Computed values

Calculations on a neutral Cu vacancy in vulcanite (CuTe) (Pmmn) (32-atom cell) with vdW-DF yield a DOS within ~0.4 eV of E_F of 0.403 states/eV per atom.
Calculations on the (11-20) surface of CoAgAs2 (P-3m1) (3.8 Å film) with DFT (LDA) yield a DOS within ~0.2 eV of E_F of 0.785 states/eV per atom.
With DFT-PBEsol, we obtain for the SiGe5C6 (10-10) surface (P31m) (film 14.3 angstroms in thickness) a mean nearest-neighbor separation of 1.743 Å, a film thickness t from the outermost nuclear positions of 13.12 Å and a separation of the closest pair of atoms of 1.347 Å.
With DFT (LDA), we obtain for a neutral Y vacancy in YAlO3 (R32) (40-atom cell, from the pure elements) (remark: doubtful: it includes the strain energy of another functional's geometry) a ΔE_f of 11.81 eV.
Calculations on H(i)[0] in GeSi2C2Sn (P3m1) (pure-element reservoirs, 24-atom supercell) with rVV10 (remark: doubtful: it includes the strain energy of another functional's geometry) yield a ΔE_f of 0.55 eV.
With PBE+D3(BJ), we obtain for a sheet of ZnSn3O4 (I4mm) (2 layers) a cleavage energy of 0.49 J/m2.
Calculations on the Si2CGe (11-20) surface (P3m1) (film 8.6 angstroms in thickness) with DFT (LDA) (remark: doubtful: the gap is so narrow that the bands may be crossed or inverted) yield a calculated direct gap E_g,dir of 0.095 eV.
With DFT (r2SCAN), we obtain for In(Sn) in Hf2CSn MAX phase (P63/mmc) (on 1 of 8 sublattice sites) a DOS within ~0.4 eV of E_F of 0.330 states/eV per atom.